Q: What does PBEsol + Landauer transport give for Si at the Σ17 [001] (530) STGB in W (bcc) (interstitial, 3.42 solute atoms/nm²) (remark: the same calculation in r2SCAN missed its lab check on pure metals' clean boundaries; the solute changed the boundary's structure; the functionals differ widely on the added resistance; may not be converged)?
A: The additional specific resistance due to the solute is 0 fΩ m², the RA product is 1.40 fΩ m², the 1 − T̄ (T̄ = mean electron transmission probability) is 56.3 % and the area-normalised Landauer conductance, G/A is 0.4029 ×10¹⁵ S/m².

Task: estimate the PBEsol + Landauer transport result for tin at a Σ7 (321)[-111] symmetrical tilt grain boundary in face-centered cubic iridium (dopant on Ir site, 1.21 dopant atoms/nm²) (remark: the same calculation in r2SCAN missed its lab check on pure metals' clean boundaries; may not be converged).
Answer: additional specific resistance due to the solute 0.004 fΩ m², RA product 0.728 fΩ m², 1 − T̄ (T̄ = mean electron transmission probability) 59.5 % and area-normalised Landauer conductance, G/A 0.8178 ×10¹⁵ S/m²

Task: estimate the PBEsol + Landauer transport result for Ti substituting for Al at the Σ9 (221)[1-10] symmetric tilt grain boundary in CsCl-type RuAl (3.75 solute atoms per nm²) (remark: the same calculation in r2SCAN missed its lab check on pure metals' clean boundaries; the solute hardly binds there; the solute's site lies off the boundary plane; may not be converged).
Answer: additional specific resistance due to the solute 0.184 fΩ m², RA product 1.00 fΩ m², 1 − T̄ (T̄ = mean electron transmission probability) 58.1 % and area-normalised Landauer conductance, G/A 0.5787 ×10¹⁵ S/m²

Q: What does PBEsol + Landauer transport give for Si in the Σ19 (331)[1-10] symmetrical tilt grain boundary of fcc Al (dopant on Al site, 2.88 dopant atoms/nm²) (remark: the same calculation in r2SCAN missed its lab check on pure metals' clean boundaries; may not be converged)?
A: The additional specific resistance due to the solute is 0.007 fΩ m², the RA product is 0.346 fΩ m², the 1 − T̄ (T̄ = mean electron transmission probability) is 33.5 % and the area-normalised Landauer conductance, G/A is 0.9691 ×10¹⁵ S/m².

Task: estimate the LAK + Landauer transport result for Zn at the Σ7 (111) twist grain boundary in fcc Cu (substituting for Cu, 2.58 solute atoms per nm²) (remark: the same calculation in r2SCAN missed its lab check on pure metals' clean boundaries; the solute changed the boundary's structure; may not be converged).
Answer: additional specific resistance due to the solute 0 fΩ m², RA product 0.105 fΩ m², 1 − T̄ (T̄ = mean electron transmission probability) 10.5 % and area-normalised Landauer conductance, G/A 0.9988 ×10¹⁵ S/m²

Task: estimate the r²SCAN + Landauer transport result for fluorite CoSi$_{2}$ Σ5 (310)[001] symmetric tilt grain boundary with Ru replacing Co (1.12 solutes per nm² of boundary) (remark: this method missed its lab check on pure metals' clean boundaries; a lower structure may exist; may not be converged).
Answer: additional specific resistance due to the solute -0.010 fΩ m², RA product 2.35 fΩ m², 1 − T̄ (T̄ = mean electron transmission probability) 65.1 % and area-normalised Landauer conductance, G/A 0.2776 ×10¹⁵ S/m²

Q: What does r²SCAN + Landauer transport give for titanium substituted for nickel at the (101) twin boundary in MnP-structured NiSi (0.99 solutes per nm² of boundary) (remark: this method missed its lab check on pure metals' clean boundaries; a lower structure may exist; may not be converged)?
A: The additional specific resistance due to the solute is 0.030 fΩ m², the RA product is 1.70 fΩ m², the 1 − T̄ (T̄ = mean electron transmission probability) is 51.5 % and the area-normalised Landauer conductance, G/A is 0.3026 ×10¹⁵ S/m².

Task: estimate the r²SCAN + Landauer transport result for Ag at the Σ11 (113)[1-10] symmetric tilt grain boundary in fcc Rh (dopant on Rh site, 8.35 dopant atoms/nm²) (remark: this method missed its lab check on pure metals' clean boundaries; may not be converged).
Answer: additional specific resistance due to the solute 0.354 fΩ m², RA product 0.548 fΩ m², 1 − T̄ (T̄ = mean electron transmission probability) 56.4 % and area-normalised Landauer conductance, G/A 1.029 ×10¹⁵ S/m²